Computed values

With r²SCAN, we obtain for BaMg3Ag2 (C2/m) a unscreened plasma energy of free electrons of 4.10 eV, a least unscreened plasma energy over polarisations of 2.72 eV, a lowest plasmon of 8.43 eV, a plasmonic quality −ε1/ε2 at 633 nm of 1.4, a sunlight absorbed by an opaque piece of 23 % and a daylight through a 10 nm film of 38 %.
With r²SCAN, we obtain for V2CuSb3 (P-4m2) a unscreened plasma energy of free electrons of 2.77 eV, a least unscreened plasma energy over polarisations of 1.41 eV, a lowest plasmon of 17.52 eV, a sunlight absorbed by an opaque piece of 49 %, a daylight through a 10 nm film of 17 % and a width of hyperbolic range of 0.02 eV.
With r2SCAN+rVV10, we obtain for CoTeSe (P3m1) a unscreened plasma energy of free electrons of 4.45 eV, a least unscreened plasma energy over polarisations of 3.17 eV, a lowest plasmon of 6.57 eV, a sunlight absorbed by an opaque piece of 45 %, a daylight through a 10 nm film of 24 % and a width of hyperbolic range of 0.00 eV.
With r²SCAN, we obtain for LaIrGa (Pnma) a unscreened plasma energy of free electrons of 3.55 eV, a least unscreened plasma energy over polarisations of 2.30 eV, a lowest plasmon of 13.90 eV, a sunlight absorbed by an opaque piece of 41 %, a daylight through a 10 nm film of 24 % and a width of hyperbolic range of 0.00 eV.